Computed values

[BEEF-vdW] AuTa in P4/nmm: average Fermi velocity = 4.931 10⁵ m/s
[DFT (LDA)] AgZnSr in P-6m2, on the lattice of SrAuAg (remark: doubtful): average Fermi velocity = 5.712 10⁵ m/s
[hybrid DFT (HSE06)] PtIrScMg in F-43m: average Fermi velocity = 5.097 10⁵ m/s
[r2SCAN+SOC] WMoIrAl in Pmmm (remark: doubtful): average Fermi velocity = 3.285 10⁵ m/s
[hybrid DFT (HSE06)] InCuNi2 in P4/mmm (remark: doubtful): average Fermi velocity = 5.618 10⁵ m/s
[HSEsol] AuCuAg in P3m1 (remark: doubtful): average Fermi velocity = 13.06 10⁵ m/s
[PBEsol+D3(BJ)] ZnCa3 in Pm-3m, on the lattice of Ca3Mg (remark: doubtful): average Fermi velocity = 2.750 10⁵ m/s
[TPSS] MgIn in P4/mmm (remark: doubtful): average Fermi velocity = 12.70 10⁵ m/s
[r2SCAN+SOC] Ga2LaSb in P4/mmm (remark: doubtful): average Fermi velocity = 6.117 10⁵ m/s
[DFT-PBEsol] IrY in P6_3/mmc, on the lattice of LaIr: average Fermi velocity = 3.039 10⁵ m/s
[r2SCAN-L] ZnZr3 in Pmmm (remark: doubtful): average Fermi velocity = 2.444 10⁵ m/s
[r2SCAN+rVV10] AlZnAgSc in F-43m, +3% biaxial strain in the (001) plane, other dimensions held: average Fermi velocity = 8.191 10⁵ m/s
[SCAN] MgZr3 in Pm-3m (remark: doubtful): average Fermi velocity = 2.112 10⁵ m/s
[DFT-PBEsol] RuMo in Pmma, on the lattice of MoPt (remark: doubtful): average Fermi velocity = 3.512 10⁵ m/s
[DFT-PBEsol] AlZr in Cmcm, on the lattice of ZrSi (remark: doubtful): average Fermi velocity = 3.706 10⁵ m/s
[DFT-PBEsol] LaLuC2 in R-3m (remark: doubtful): average Fermi velocity = 2.827 10⁵ m/s
[hybrid DFT (HSE06)] InRh2Zn in Fm-3m (remark: doubtful): average Fermi velocity = 8.576 10⁵ m/s
[r2SCAN-L] InAuMg2 in Fm-3m (remark: doubtful): average Fermi velocity = 13.26 10⁵ m/s
[hybrid DFT (HSE06)] PtRh2V in P4/mmm: average Fermi velocity = 4.573 10⁵ m/s
[WC] GaTi3 in Pm-3m (remark: doubtful): average Fermi velocity = 1.991 10⁵ m/s
[DFT (LDA)] InAuNi2 in P4/mmm (remark: doubtful): average Fermi velocity = 3.955 10⁵ m/s
[DFT (LDA)] FeCrW2 in Fm-3m (remark: doubtful): average Fermi velocity = 2.935 10⁵ m/s
[HSEsol+SOC] WCu2Ni in Pmmm (remark: doubtful): average Fermi velocity = 4.237 10⁵ m/s
[MS1] Sn3In in I4/mmm: average Fermi velocity = 12.92 10⁵ m/s
[optB88-vdW] CuIrW2 in Cmmm (remark: doubtful): average Fermi velocity = 4.402 10⁵ m/s
[DFT (r2SCAN)] AgSbSn in I4mm (remark: doubtful): average Fermi velocity = 8.242 10⁵ m/s
[hybrid DFT (HSE06)] ZnYAgCa in P4mm: average Fermi velocity = 4.155 10⁵ m/s
[DFT (LDA)] ScZr2Al in P4/mmm (remark: doubtful): average Fermi velocity = 2.245 10⁵ m/s
[DFT-PBEsol] Hf2ZnCd in P4/mmm: average Fermi velocity = 3.804 10⁵ m/s, modulus of rigidity (Hill average) = 42.02 GPa, isotropic Young's modulus in the Voigt–Reuss–Hill (VRH) scheme = 112.1 GPa, C11 = 136.8 GPa, C12 = 103.2 GPa, C13 = 96.70 GPa
[vdW-DF3-opt2] ZnAgCdPt in P4mm, on the lattice of PtAuAgZn (remark: doubtful): average Fermi velocity = 8.417 10⁵ m/s
[DFT-PBEsol] GaSrCaSi in Amm2 (remark: doubtful): average Fermi velocity = 3.612 10⁵ m/s
[HSEsol] CuAgLaY in F-43m (remark: doubtful): average Fermi velocity = 4.752 10⁵ m/s